Relaxed structures from a DFT study of Cu substituting for Si at the coincidence interface of tetragonal WSi2(110) with Ta-terminated WC-type TaN(0001)

They can include metastable forms and reference structures, such as a clean host or a free molecule. Learned potentials proposed many of the starting structures, and made any amorphous part.

A periodic cell (CuN27Si47Ta36W24), relaxed in r2SCAN with the first 30 atoms held:
135
Lattice="9.0291 0 0 4.4596 7.8509 0 -0.1231 0.2119 24.719" pbc="T T T"
Si 3.441 1.453 0.026
Si 12.507 6.702 0.018
N 5.983 5.327 20.612
N 1.55 2.692 20.703
N 4.555 2.67 20.68
N 7.56 2.696 20.681
N 3.017 5.288 20.718
N 9.033 5.284 20.68
N 4.517 7.924 20.723
N 7.547 7.917 20.694
N 10.522 7.92 20.73
Ta 7.423 4.5 22.035
Ta 6.108 1.781 22.132
Ta 4.52 4.399 22.071
Ta 9.045 6.99 22.148
Ta 6.052 7.072 22.096
Ta 3.102 1.817 22.225
Ta 9.1 1.89 22.154
Ta 10.508 4.349 22.18
Ta 12.052 7.009 22.234
Si 5.632 5.585 24.294
Si 10.167 2.918 24.442
Si 5.564 3.06 24.399
Si 10.132 5.704 24.447
Si 7.736 6.951 24.427
W 5.571 0.404 24.542
Si 7.836 1.638 24.463
W 3.317 4.338 24.533
W 1.064 0.369 24.561
W 7.966 4.25 24.55
Si 6.856 3.44 2.032
Si 2.32 0.804 2.13
Si 6.849 0.824 2.07
W 4.603 2.142 2.08
W 9.111 2.116 2.084
Si 2.326 3.442 2.068
Si 4.584 4.744 2.055
Si 9.093 4.739 2.06
W 6.83 6.045 2.064
W 11.325 6.052 2.091
Si 4.574 7.365 2.132
Si 9.066 7.36 2.07
W 5.729 0.161 4.347
W 3.448 4.085 4.34
W 7.96 4.085 4.342
Si 5.705 5.392 4.342
Si 7.933 6.69 4.339
W 1.216 0.153 4.361
Si 3.476 1.476 4.362
Si 7.986 1.477 4.35
Si 5.712 2.775 4.364
Si 10.212 2.771 4.352
Si 10.214 5.395 4.374
Si 12.443 6.695 4.368
Si 2.324 0.807 6.647
Si 6.851 0.805 6.631
W 4.583 2.114 6.616
W 9.098 2.115 6.62
Si 2.319 3.426 6.616
Si 6.843 3.422 6.634
Si 4.552 4.727 6.62
Si 9.069 4.721 6.635
W 6.811 6.042 6.601
W 11.329 6.04 6.626
Si 9.074 7.357 6.622
Si 4.547 7.358 6.651
Si 5.703 5.399 8.849
W 1.209 0.162 8.873
W 5.734 0.153 8.884
Si 3.443 1.445 8.919
Si 5.7 2.752 8.921
Si 10.216 2.771 8.933
W 3.436 4.053 8.876
W 7.941 4.078 8.871
Si 10.204 5.38 8.908
Si 7.91 6.675 8.854
Si 7.979 1.456 8.972
Si 12.464 6.708 8.999
Si 4.551 4.881 10.925
Si 9.007 7.33 10.938
W 6.84 5.963 11.137
W 4.569 2.051 11.157
W 9.076 2.282 11.151
Si 2.408 3.395 11.24
Si 6.739 3.421 11.235
Si 9.039 4.801 11.244
W 11.276 5.969 11.167
Si 2.192 0.667 11.303
Si 6.947 0.686 11.277
Cu 4.54 7.405 11.43
Ta 4.532 4.492 13.422
Ta 3.035 1.871 13.531
Ta 6.079 1.881 13.529
Ta 7.625 4.438 13.532
Ta 10.483 4.442 13.505
Ta 9.062 7.109 13.457
Ta 6.083 7.079 13.601
Ta 12.018 7.092 13.586
Ta 9.096 1.715 13.662
N 4.559 2.696 14.95
N 1.548 2.707 15.011
N 7.573 2.704 15.001
N 3.02 5.324 14.952
N 6.057 5.324 14.961
N 9.063 5.32 14.983
N 7.543 7.957 14.991
N 10.534 7.953 14.991
N 4.521 7.884 15.075
Ta 3.058 1.831 16.408
Ta 6.066 1.832 16.403
Ta 9.076 1.815 16.44
Ta 4.541 4.443 16.367
Ta 7.552 4.442 16.392
Ta 10.563 4.443 16.399
Ta 6.031 7.053 16.422
Ta 9.043 7.066 16.391
Ta 12.046 7.051 16.43
N 4.55 2.693 17.831
N 7.561 2.691 17.842
N 3.027 5.311 17.839
N 6.031 5.306 17.818
N 9.052 5.317 17.828
N 7.536 7.933 17.843
N 10.533 7.924 17.847
N 1.549 2.693 17.857
N 4.508 7.923 17.866
Ta 4.529 4.436 19.241
Ta 7.539 4.436 19.241
Ta 3.058 1.815 19.288
Ta 6.065 1.817 19.27
Ta 9.07 1.815 19.294
Ta 10.555 4.436 19.283
Ta 9.036 7.047 19.274
Ta 6.019 7.057 19.262
Ta 12.041 7.051 19.304

A periodic cell (CuN27Si47Ta36W24), relaxed in r2SCAN with the first 30 atoms held:
135
Lattice="9.0291 0 0 4.4596 7.8509 0 -0.1231 0.2119 24.719" pbc="T T T"
Si 3.441 1.453 0.026
Si 12.507 6.702 0.018
N 5.983 5.327 20.612
N 1.55 2.692 20.703
N 4.555 2.67 20.68
N 7.56 2.696 20.681
N 3.017 5.288 20.718
N 9.033 5.284 20.68
N 4.517 7.924 20.723
N 7.547 7.917 20.694
N 10.522 7.92 20.73
Ta 7.423 4.5 22.035
Ta 6.108 1.781 22.132
Ta 4.52 4.399 22.071
Ta 9.045 6.99 22.148
Ta 6.052 7.072 22.096
Ta 3.102 1.817 22.225
Ta 9.1 1.89 22.154
Ta 10.508 4.349 22.18
Ta 12.052 7.009 22.234
Si 5.632 5.585 24.294
Si 10.167 2.918 24.442
Si 5.564 3.06 24.399
Si 10.132 5.704 24.447
Si 7.736 6.951 24.427
W 5.571 0.404 24.542
Si 7.836 1.638 24.463
W 3.317 4.338 24.533
W 1.064 0.369 24.561
W 7.966 4.25 24.55
Si 6.85 3.445 2.031
Si 2.314 0.809 2.129
Si 6.843 0.828 2.07
W 4.597 2.146 2.081
W 9.104 2.121 2.085
Si 2.32 3.446 2.067
Si 4.577 4.748 2.057
Si 9.086 4.744 2.06
W 6.823 6.05 2.065
W 11.319 6.056 2.09
Si 4.568 7.37 2.131
Si 9.059 7.365 2.069
W 5.716 0.169 4.345
Si 7.975 1.486 4.349
W 3.435 4.094 4.341
W 7.949 4.094 4.342
Si 5.694 5.402 4.342
Si 7.922 6.7 4.339
W 1.206 0.165 4.361
Si 3.464 1.485 4.361
Si 5.699 2.783 4.368
Si 10.202 2.781 4.351
Si 10.2 5.403 4.369
Si 12.431 6.704 4.368
Si 6.83 0.819 6.622
W 4.567 2.124 6.62
W 9.08 2.129 6.618
Si 2.301 3.436 6.622
Si 6.828 3.438 6.631
Si 4.535 4.737 6.618
Si 9.056 4.736 6.635
W 6.794 6.056 6.6
W 11.311 6.054 6.62
Si 4.532 7.372 6.645
Si 9.055 7.369 6.627
Si 2.31 0.82 6.651
W 1.17 0.167 8.86
W 5.715 0.155 8.893
Si 7.951 1.482 8.942
Si 5.681 2.769 8.904
W 3.402 4.079 8.872
W 7.921 4.104 8.86
Si 5.675 5.41 8.851
Si 10.182 5.395 8.923
Si 7.874 6.695 8.861
Si 12.439 6.715 8.931
Si 3.407 1.46 8.978
Si 10.195 2.776 8.951
Si 4.542 4.776 10.934
Si 8.889 7.416 10.935
W 8.975 2.299 11.14
Si 6.845 0.73 11.248
W 4.603 2.123 11.157
Si 2.363 3.311 11.244
Si 6.736 3.453 11.225
Si 9.031 4.854 11.245
W 6.763 5.954 11.152
W 11.34 6.006 11.162
Cu 2.258 0.763 11.361
Si 4.626 7.49 11.385
Ta 4.552 4.466 13.448
Ta 9.053 7.116 13.446
Ta 6.132 1.867 13.527
Ta 7.66 4.432 13.528
Ta 10.496 4.444 13.497
Ta 9.136 1.693 13.645
Ta 3.069 1.875 13.553
Ta 6.051 7.036 13.611
Ta 12.046 7.083 13.58
N 1.565 2.701 15.007
N 4.577 2.696 14.952
N 7.595 2.694 15.006
N 3.034 5.32 14.958
N 6.066 5.305 14.97
N 9.075 5.318 14.978
N 7.555 7.943 14.996
N 10.545 7.948 14.987
N 4.53 7.874 15.072
Ta 3.067 1.823 16.41
Ta 6.079 1.825 16.404
Ta 9.088 1.812 16.438
Ta 4.552 4.436 16.374
Ta 7.564 4.434 16.39
Ta 10.575 4.439 16.397
Ta 6.043 7.047 16.424
Ta 12.053 7.045 16.43
Ta 9.049 7.063 16.388
N 4.557 2.689 17.833
N 7.569 2.687 17.841
N 3.032 5.307 17.84
N 6.04 5.302 17.821
N 9.06 5.313 17.828
N 7.543 7.929 17.843
N 10.539 7.921 17.846
N 1.556 2.69 17.857
N 4.514 7.92 17.865
Ta 4.532 4.434 19.243
Ta 7.543 4.434 19.241
Ta 3.062 1.813 19.289
Ta 6.069 1.814 19.271
Ta 9.074 1.813 19.293
Ta 10.558 4.434 19.283
Ta 9.04 7.044 19.273
Ta 12.044 7.049 19.303
Ta 6.023 7.055 19.263

A periodic cell (CuN27Si47Ta36W24), relaxed in r2SCAN with the first 30 atoms held:
135
Lattice="9.0291 0 0 4.4596 7.8509 0 -0.1231 0.2119 24.719" pbc="T T T"
Si 3.441 1.453 0.026
Si 12.507 6.702 0.018
N 5.983 5.327 20.612
N 1.55 2.692 20.703
N 4.555 2.67 20.68
N 7.56 2.696 20.681
N 3.017 5.288 20.718
N 9.033 5.284 20.68
N 4.517 7.924 20.723
N 7.547 7.917 20.694
N 10.522 7.92 20.73
Ta 7.423 4.5 22.035
Ta 6.108 1.781 22.132
Ta 4.52 4.399 22.071
Ta 9.045 6.99 22.148
Ta 6.052 7.072 22.096
Ta 3.102 1.817 22.225
Ta 9.1 1.89 22.154
Ta 10.508 4.349 22.18
Ta 12.052 7.009 22.234
Si 5.632 5.585 24.294
Si 10.167 2.918 24.442
Si 5.564 3.06 24.399
Si 10.132 5.704 24.447
Si 7.736 6.951 24.427
W 5.571 0.404 24.542
Si 7.836 1.638 24.463
W 3.317 4.338 24.533
W 1.064 0.369 24.561
W 7.966 4.25 24.55
Si 6.86 3.445 2.033
Si 2.324 0.809 2.13
Si 6.853 0.828 2.069
W 4.606 2.146 2.08
W 9.115 2.121 2.084
Si 2.33 3.447 2.067
Si 4.588 4.749 2.055
Si 9.097 4.744 2.059
W 6.834 6.05 2.066
W 11.329 6.056 2.092
Si 4.578 7.37 2.132
Si 9.069 7.365 2.072
W 5.735 0.169 4.344
Si 7.994 1.486 4.349
W 3.455 4.095 4.338
W 7.968 4.095 4.345
Si 5.715 5.402 4.345
Si 7.941 6.699 4.341
W 1.225 0.163 4.363
Si 3.483 1.485 4.362
Si 5.719 2.783 4.365
Si 10.221 2.781 4.351
Si 10.219 5.403 4.371
Si 12.45 6.705 4.371
Si 6.864 0.822 6.629
W 4.592 2.129 6.612
W 9.113 2.128 6.616
Si 2.328 3.437 6.616
Si 6.858 3.438 6.636
Si 4.564 4.737 6.615
Si 9.084 4.737 6.646
W 6.823 6.058 6.614
W 11.343 6.05 6.62
Si 4.564 7.374 6.647
Si 9.082 7.367 6.625
Si 2.335 0.82 6.654
W 5.775 0.184 8.827
W 1.215 0.177 8.924
Si 3.48 1.446 8.937
Si 5.712 2.771 8.903
Si 10.223 2.783 8.934
W 3.434 4.071 8.856
W 7.96 4.096 8.891
Si 5.711 5.413 8.855
Si 10.209 5.417 8.944
Si 7.931 6.697 8.892
Si 12.463 6.708 8.927
Si 7.982 1.478 8.966
Si 4.574 4.738 10.926
Cu 9.04 7.279 10.928
W 4.58 2.13 11.152
W 9.087 2.264 11.151
Si 2.384 3.397 11.231
Si 6.781 3.417 11.225
W 6.705 5.962 11.155
W 11.409 5.967 11.177
Si 2.457 0.618 11.262
Si 6.74 0.661 11.271
Si 9.028 4.909 11.262
Si 4.553 7.442 11.365
Ta 4.529 4.472 13.44
Ta 9.035 7.072 13.439
Ta 3.006 1.857 13.523
Ta 6.08 1.875 13.526
Ta 7.625 4.434 13.534
Ta 10.469 4.434 13.503
Ta 6.047 7.065 13.594
Ta 12.017 7.066 13.596
Ta 9.082 1.681 13.661
N 4.549 2.688 14.942
N 1.527 2.694 15.009
N 7.572 2.691 15.006
N 3.013 5.312 14.957
N 6.044 5.312 14.961
N 9.054 5.311 14.988
N 7.536 7.942 14.989
N 10.518 7.935 14.987
N 4.51 7.87 15.084
Ta 3.049 1.821 16.403
Ta 6.059 1.821 16.401
Ta 9.068 1.809 16.444
Ta 4.534 4.431 16.371
Ta 7.545 4.433 16.392
Ta 10.555 4.433 16.399
Ta 6.026 7.043 16.424
Ta 12.037 7.042 16.434
Ta 9.033 7.059 16.383
N 4.544 2.686 17.829
N 7.555 2.686 17.842
N 3.021 5.304 17.84
N 6.027 5.301 17.819
N 9.047 5.311 17.828
N 7.531 7.927 17.841
N 10.526 7.919 17.847
N 1.544 2.688 17.857
N 4.503 7.917 17.868
Ta 4.526 4.433 19.242
Ta 7.536 4.433 19.242
Ta 3.056 1.812 19.287
Ta 6.062 1.813 19.27
Ta 9.067 1.812 19.294
Ta 10.552 4.433 19.283
Ta 9.034 7.044 19.273
Ta 12.038 7.048 19.305
Ta 6.016 7.054 19.263

A periodic cell (CuN27Si47Ta36W24), relaxed in r2SCAN with the first 30 atoms held:
135
Lattice="9.0291 0 0 4.4596 7.8509 0 -0.1231 0.2119 24.719" pbc="T T T"
Si 3.441 1.453 0.026
Si 12.507 6.702 0.018
N 5.983 5.327 20.612
N 1.55 2.692 20.703
N 4.555 2.67 20.68
N 7.56 2.696 20.681
N 3.017 5.288 20.718
N 9.033 5.284 20.68
N 4.517 7.924 20.723
N 7.547 7.917 20.694
N 10.522 7.92 20.73
Ta 7.423 4.5 22.035
Ta 6.108 1.781 22.132
Ta 4.52 4.399 22.071
Ta 9.045 6.99 22.148
Ta 6.052 7.072 22.096
Ta 3.102 1.817 22.225
Ta 9.1 1.89 22.154
Ta 10.508 4.349 22.18
Ta 12.052 7.009 22.234
Si 5.632 5.585 24.294
Si 10.167 2.918 24.442
Si 5.564 3.06 24.399
Si 10.132 5.704 24.447
Si 7.736 6.951 24.427
W 5.571 0.404 24.542
Si 7.836 1.638 24.463
W 3.317 4.338 24.533
W 1.064 0.369 24.561
W 7.966 4.25 24.55
Si 6.861 3.441 2.036
Si 2.328 0.806 2.133
Si 6.854 0.824 2.077
W 4.608 2.143 2.076
W 9.116 2.118 2.077
Si 2.33 3.442 2.07
Si 4.589 4.746 2.057
Si 9.099 4.741 2.062
W 6.835 6.047 2.06
W 11.33 6.052 2.089
Si 4.579 7.365 2.134
Si 9.07 7.361 2.074
W 5.739 0.163 4.345
W 3.455 4.087 4.332
W 7.973 4.084 4.337
Si 5.712 5.392 4.344
Si 7.949 6.695 4.344
W 1.225 0.161 4.357
Si 3.486 1.475 4.371
Si 7.997 1.48 4.352
Si 5.721 2.777 4.366
Si 10.224 2.775 4.352
Si 10.219 5.397 4.38
Si 12.453 6.697 4.371
W 6.806 6.035 6.549
Si 6.861 0.808 6.62
W 4.596 2.122 6.614
W 9.12 2.12 6.611
Si 2.333 3.429 6.617
Si 6.859 3.428 6.638
Si 4.578 4.734 6.621
W 11.348 6.041 6.62
Si 4.568 7.364 6.647
Si 2.349 0.787 6.67
Si 9.071 4.747 6.663
Si 9.067 7.347 6.703
Cu 7.943 6.696 8.837
W 1.172 0.207 8.936
W 5.818 0.189 8.897
Si 3.49 1.38 8.909
Si 7.999 1.474 8.936
Si 5.716 2.777 8.904
Si 10.248 2.785 8.925
W 7.976 4.021 8.908
W 3.453 4.07 8.868
Si 10.167 5.436 8.911
Si 5.807 5.452 8.851
Si 12.486 6.687 8.917
Si 8.983 7.29 10.831
Si 4.595 4.755 10.914
Si 2.348 0.697 11.235
W 4.596 2.067 11.163
W 9.125 2.244 11.159
Si 2.422 3.412 11.227
Si 6.783 3.416 11.22
Si 9.042 4.82 11.232
W 6.754 5.982 11.203
W 11.365 6 11.171
Si 6.878 0.739 11.26
Si 4.559 7.38 11.35
Ta 4.521 4.472 13.434
Ta 9.068 7.119 13.419
Ta 2.997 1.856 13.526
Ta 6.061 1.877 13.537
Ta 7.626 4.438 13.533
Ta 10.465 4.436 13.496
Ta 6.049 7.077 13.592
Ta 12.012 7.067 13.594
Ta 9.068 1.702 13.67
N 4.544 2.693 14.945
N 1.526 2.701 15.006
N 7.562 2.701 15.006
N 3.01 5.317 14.955
N 6.044 5.32 14.96
N 9.055 5.318 14.975
N 10.517 7.944 14.99
N 7.536 7.953 14.982
N 4.506 7.875 15.078
Ta 3.047 1.826 16.404
Ta 6.057 1.827 16.405
Ta 9.064 1.813 16.444
Ta 4.532 4.437 16.37
Ta 7.542 4.44 16.391
Ta 10.554 4.438 16.395
Ta 6.023 7.048 16.421
Ta 12.036 7.047 16.433
Ta 9.032 7.063 16.382
N 4.542 2.69 17.829
N 7.553 2.69 17.842
N 3.019 5.307 17.839
N 6.025 5.305 17.818
N 9.046 5.315 17.825
N 7.529 7.93 17.839
N 10.525 7.922 17.845
N 1.543 2.691 17.855
N 4.502 7.92 17.866
Ta 4.525 4.435 19.242
Ta 7.535 4.435 19.241
Ta 3.055 1.814 19.287
Ta 6.061 1.815 19.271
Ta 9.066 1.814 19.294
Ta 10.551 4.435 19.282
Ta 9.033 7.045 19.271
Ta 12.037 7.049 19.304
Ta 6.016 7.056 19.262

A periodic cell (CuN27Si47Ta36W24), relaxed in r2SCAN with the first 30 atoms held:
135
Lattice="9.0291 0 0 4.4596 7.8509 0 -0.1231 0.2119 24.719" pbc="T T T"
Si 3.441 1.453 0.026
Si 12.507 6.702 0.018
N 5.983 5.327 20.612
N 1.55 2.692 20.703
N 4.555 2.67 20.68
N 7.56 2.696 20.681
N 3.017 5.288 20.718
N 9.033 5.284 20.68
N 4.517 7.924 20.723
N 7.547 7.917 20.694
N 10.522 7.92 20.73
Ta 7.423 4.5 22.035
Ta 6.108 1.781 22.132
Ta 4.52 4.399 22.071
Ta 9.045 6.99 22.148
Ta 6.052 7.072 22.096
Ta 3.102 1.817 22.225
Ta 9.1 1.89 22.154
Ta 10.508 4.349 22.18
Ta 12.052 7.009 22.234
Si 5.632 5.585 24.294
Si 10.167 2.918 24.442
Si 5.564 3.06 24.399
Si 10.132 5.704 24.447
Si 7.736 6.951 24.427
W 5.571 0.404 24.542
Si 7.836 1.638 24.463
W 3.317 4.338 24.533
W 1.064 0.369 24.561
W 7.966 4.25 24.55
Si 6.863 3.441 2.032
Si 2.327 0.805 2.13
Si 6.856 0.825 2.068
W 4.609 2.142 2.078
W 9.117 2.117 2.083
Si 2.332 3.443 2.067
Si 4.591 4.745 2.054
Si 9.1 4.74 2.058
W 6.837 6.046 2.063
W 11.332 6.052 2.09
Si 4.581 7.365 2.13
Si 9.072 7.361 2.069
W 5.742 0.163 4.343
Si 8 1.479 4.347
W 3.461 4.087 4.335
W 7.973 4.087 4.341
Si 5.719 5.394 4.342
Si 7.947 6.692 4.337
W 1.23 0.155 4.36
Si 3.49 1.477 4.361
Si 5.726 2.777 4.362
Si 10.224 2.772 4.352
Si 10.225 5.396 4.37
Si 12.457 6.697 4.368
Si 2.341 0.807 6.643
Si 6.875 0.813 6.623
W 4.601 2.118 6.611
W 9.12 2.116 6.618
Si 2.337 3.427 6.606
Si 6.864 3.423 6.641
Si 4.574 4.728 6.612
Si 9.088 4.724 6.636
W 6.828 6.046 6.599
W 11.35 6.04 6.618
Si 9.09 7.355 6.621
Si 4.567 7.364 6.653
W 5.745 0.144 8.831
Si 5.725 5.396 8.843
W 1.227 0.147 8.909
Si 3.473 1.454 8.906
Si 5.729 2.744 8.926
Si 10.238 2.771 8.912
W 3.456 4.067 8.851
W 7.961 4.085 8.882
Si 10.228 5.378 8.912
Si 7.942 6.679 8.867
Si 7.981 1.457 9.037
Si 12.462 6.71 8.954
Si 4.615 4.746 10.926
Si 9.146 7.372 10.945
W 9.215 2.269 11.137
W 6.807 6 11.137
Si 2.363 0.687 11.246
W 4.562 2.095 11.154
Si 6.819 3.307 11.249
Si 2.427 3.41 11.23
Si 9.055 4.831 11.243
W 11.378 5.942 11.175
Cu 6.87 0.728 11.369
Si 4.486 7.458 11.366
Ta 4.514 4.466 13.44
Ta 2.977 1.849 13.526
Ta 7.619 4.438 13.527
Ta 10.464 4.435 13.502
Ta 9.072 7.113 13.458
Ta 6.045 1.887 13.556
Ta 6.046 7.085 13.574
Ta 12.037 7.058 13.606
Ta 9.042 1.704 13.654
N 1.52 2.697 15.013
N 4.537 2.697 14.952
N 7.555 2.706 15.007
N 3.009 5.31 14.965
N 6.041 5.322 14.958
N 9.058 5.318 14.98
N 10.52 7.942 15.005
N 7.529 7.955 14.987
N 4.512 7.88 15.074
Ta 3.043 1.826 16.406
Ta 6.054 1.827 16.409
Ta 9.063 1.814 16.441
Ta 4.529 4.438 16.372
Ta 7.54 4.442 16.39
Ta 10.552 4.436 16.399
Ta 6.023 7.048 16.418
Ta 12.035 7.049 16.436
Ta 9.033 7.064 16.39
N 4.54 2.69 17.833
N 7.553 2.691 17.843
N 3.018 5.308 17.842
N 6.024 5.305 17.818
N 9.044 5.314 17.829
N 7.527 7.93 17.841
N 1.54 2.69 17.857
N 4.502 7.921 17.867
N 10.524 7.922 17.851
Ta 4.524 4.435 19.243
Ta 7.535 4.436 19.241
Ta 3.054 1.814 19.288
Ta 6.061 1.815 19.272
Ta 9.066 1.814 19.294
Ta 10.55 4.435 19.284
Ta 9.032 7.045 19.274
Ta 12.037 7.049 19.305
Ta 6.015 7.056 19.261

A periodic cell (CuN27Si47Ta36W24), relaxed in r2SCAN with the first 30 atoms held:
135
Lattice="9.0291 0 0 4.4596 7.8509 0 -0.1231 0.2119 24.719" pbc="T T T"
Si 3.441 1.453 0.026
Si 12.507 6.702 0.018
N 5.983 5.327 20.612
N 1.55 2.692 20.703
N 4.555 2.67 20.68
N 7.56 2.696 20.681
N 3.017 5.288 20.718
N 9.033 5.284 20.68
N 4.517 7.924 20.723
N 7.547 7.917 20.694
N 10.522 7.92 20.73
Ta 7.423 4.5 22.035
Ta 6.108 1.781 22.132
Ta 4.52 4.399 22.071
Ta 9.045 6.99 22.148
Ta 6.052 7.072 22.096
Ta 3.102 1.817 22.225
Ta 9.1 1.89 22.154
Ta 10.508 4.349 22.18
Ta 12.052 7.009 22.234
Si 5.632 5.585 24.294
Si 10.167 2.918 24.442
Si 5.564 3.06 24.399
Si 10.132 5.704 24.447
Si 7.736 6.951 24.427
W 5.571 0.404 24.542
Si 7.836 1.638 24.463
W 3.317 4.338 24.533
W 1.064 0.369 24.561
W 7.966 4.25 24.55
Si 6.855 3.438 2.035
Si 2.321 0.802 2.132
Si 6.851 0.823 2.072
W 4.604 2.14 2.077
W 9.111 2.115 2.077
Si 2.327 3.441 2.075
Si 4.584 4.743 2.059
Si 9.093 4.738 2.062
W 6.829 6.043 2.058
W 11.325 6.05 2.088
Si 4.573 7.362 2.134
Si 9.065 7.359 2.071
W 5.731 0.159 4.336
W 3.447 4.083 4.34
W 7.963 4.079 4.336
Si 5.701 5.386 4.345
Si 7.938 6.69 4.34
W 1.215 0.156 4.356
Si 3.477 1.474 4.364
Si 7.985 1.474 4.353
Si 5.712 2.774 4.373
Si 10.212 2.769 4.352
Si 10.213 5.392 4.371
Si 12.446 6.692 4.377
W 6.83 6.051 6.547
Si 2.322 0.8 6.649
Si 6.848 0.803 6.624
W 4.585 2.102 6.615
W 9.094 2.107 6.612
Si 2.322 3.423 6.611
Si 9.069 4.718 6.641
W 11.325 6.043 6.619
Si 9.066 7.346 6.626
Si 6.832 3.443 6.658
Si 4.576 4.734 6.696
Si 4.565 7.335 6.668
Cu 5.679 5.387 8.832
W 5.728 0.14 8.888
W 1.184 0.214 8.937
Si 3.455 1.425 8.903
Si 7.961 1.455 8.94
Si 5.681 2.824 8.911
Si 10.21 2.766 8.922
W 3.368 4.019 8.876
W 7.991 4.035 8.905
Si 10.19 5.387 8.903
Si 7.811 6.617 8.85
Si 12.504 6.637 8.923
Si 4.617 4.777 10.823
Si 9.007 7.302 10.92
Si 6.865 0.732 11.248
W 4.579 2.049 11.162
W 9.087 2.226 11.16
Si 2.415 3.409 11.236
Si 6.76 3.434 11.219
Si 9.048 4.797 11.237
W 6.809 6.011 11.205
W 11.343 5.997 11.171
Si 2.32 0.716 11.251
Si 4.563 7.348 11.331
Ta 4.531 4.477 13.395
Ta 3.02 1.863 13.533
Ta 6.087 1.877 13.535
Ta 7.636 4.44 13.53
Ta 10.477 4.444 13.501
Ta 9.091 7.137 13.452
Ta 6.059 7.088 13.591
Ta 12.03 7.083 13.592
Ta 9.09 1.712 13.675
N 4.558 2.704 14.937
N 3.023 5.325 14.946
N 1.542 2.711 15.011
N 7.574 2.708 15.006
N 6.057 5.327 14.952
N 9.066 5.324 14.979
N 7.546 7.961 14.988
N 10.536 7.954 15.002
N 4.518 7.88 15.079
Ta 3.057 1.833 16.406
Ta 6.067 1.834 16.406
Ta 9.074 1.818 16.446
Ta 4.542 4.444 16.36
Ta 7.551 4.445 16.389
Ta 10.564 4.445 16.397
Ta 6.033 7.053 16.42
Ta 9.043 7.069 16.39
Ta 12.046 7.052 16.433
N 4.549 2.696 17.828
N 7.56 2.694 17.842
N 3.027 5.311 17.837
N 6.031 5.308 17.815
N 9.052 5.318 17.827
N 7.535 7.934 17.84
N 10.532 7.926 17.848
N 1.55 2.695 17.857
N 4.508 7.924 17.866
Ta 4.529 4.437 19.239
Ta 7.539 4.438 19.241
Ta 3.058 1.816 19.287
Ta 6.065 1.817 19.271
Ta 9.07 1.816 19.295
Ta 10.555 4.437 19.283
Ta 9.036 7.047 19.273
Ta 6.019 7.057 19.262
Ta 12.041 7.051 19.304

A slab (CuN27Si47Ta36W24), relaxed in r2SCAN with the first 30 atoms held:
135
Lattice="9.0291 0 0 4.4596 7.8509 0 0 0 35.37" pbc="T T F"
N 3.087 0.066 13.647
N 4.555 2.67 13.633
N 7.56 2.696 13.634
N 5.983 5.327 13.565
N 9.033 5.284 13.633
N 0.057 0.073 13.676
N 6.062 0.069 13.683
N 1.55 2.692 13.656
N 3.017 5.288 13.671
Ta 4.52 4.399 15.024
Ta 7.423 4.5 14.988
Ta 6.052 7.072 15.049
Ta 6.108 1.781 15.085
Ta 9.1 1.89 15.107
Ta 10.508 4.349 15.133
Ta 9.045 6.99 15.101
Ta 3.102 1.817 15.178
Ta 12.052 7.009 15.187
Si 5.632 5.585 17.247
Si 7.836 1.638 17.416
Si 10.167 2.918 17.395
Si 5.564 3.06 17.352
Si 10.132 5.704 17.4
Si 7.736 6.951 17.38
W 1.064 0.369 17.514
W 5.571 0.404 17.495
W 7.966 4.25 17.503
W 3.317 4.338 17.486
Si 3.318 1.665 17.698
Si 12.384 6.914 17.69
Cu 0.053 0.073 4.626
Ta 3.052 1.817 6.5
Ta 6.053 1.816 6.498
Ta 9.067 1.857 6.501
Ta 4.533 4.425 6.495
Ta 7.547 4.432 6.507
Ta 10.552 4.433 6.514
Ta 6.058 7.027 6.496
Ta 9.032 7.045 6.512
Ta 12.004 7.027 6.502
N 0.046 0.069 7.954
N 3.069 0.071 7.972
N 6.06 0.069 7.974
N 1.541 2.693 7.976
N 4.545 2.684 7.96
N 7.55 2.691 7.97
N 3.017 5.296 7.973
N 6.035 5.294 7.965
N 9.044 5.303 7.976
Ta 3.046 1.812 9.361
Ta 6.056 1.811 9.358
Ta 9.066 1.81 9.36
Ta 4.53 4.43 9.35
Ta 7.542 4.429 9.354
Ta 10.552 4.429 9.368
Ta 6.016 7.049 9.351
Ta 9.03 7.048 9.366
Ta 12.039 7.048 9.364
N 0.042 0.069 10.802
N 3.06 0.074 10.802
N 6.073 0.066 10.808
N 1.539 2.681 10.812
N 4.541 2.679 10.797
N 7.556 2.68 10.795
N 3.017 5.309 10.805
N 6.027 5.305 10.781
N 9.045 5.302 10.8
Ta 3.053 1.81 12.244
Ta 6.063 1.811 12.226
Ta 9.066 1.81 12.239
Ta 4.524 4.433 12.204
Ta 7.534 4.431 12.199
Ta 10.551 4.431 12.243
Ta 9.033 7.042 12.233
Ta 6.013 7.054 12.211
Ta 12.038 7.048 12.254
Si 6.733 1.043 19.738
W 4.486 2.361 19.748
Si 2.208 3.661 19.739
Si 6.738 3.659 19.701
Si 4.468 4.965 19.726
Si 8.977 4.959 19.729
W 6.713 6.264 19.735
Si 8.947 7.578 19.743
Si 2.204 1.024 19.799
W 8.994 2.335 19.751
W 11.207 6.271 19.761
Si 4.455 7.582 19.8
W 1.105 0.38 22.025
W 5.616 0.384 22.012
Si 3.362 1.7 22.026
Si 7.872 1.7 22.016
Si 5.604 3.002 22.029
Si 10.106 2.999 22.02
W 3.336 4.313 22.009
W 7.851 4.31 22.008
Si 5.594 5.617 22.018
Si 10.099 5.619 22.04
Si 7.821 6.916 22.014
Si 12.334 6.921 22.034
Si 2.223 1.034 24.309
Si 6.746 1.038 24.299
W 4.482 2.35 24.264
W 8.988 2.354 24.273
Si 2.214 3.658 24.293
Si 6.735 3.66 24.293
Si 4.46 4.965 24.298
Si 8.969 4.961 24.301
W 6.712 6.265 24.273
W 11.226 6.274 24.288
Si 4.444 7.582 24.3
Si 8.957 7.582 24.292
W 1.131 0.399 26.485
W 5.616 0.389 26.518
W 3.339 4.303 26.518
W 7.853 4.311 26.533
Si 3.349 1.69 26.56
Si 7.891 1.663 26.613
Si 5.609 3.005 26.559
Si 10.108 2.995 26.589
Si 10.114 5.628 26.595
Si 5.57 5.652 26.613
Si 7.822 6.921 26.589
Si 12.361 6.935 26.622
W 4.461 2.337 28.665
W 8.974 2.347 28.736
W 6.699 6.256 28.736
W 11.236 6.28 28.729
Si 2.179 1.008 28.841
Si 2.257 3.647 28.84
Si 6.708 3.644 28.839
Si 8.952 4.951 28.833
Si 8.971 7.624 28.84
Si 6.676 1.053 28.872
Si 4.439 4.897 28.872
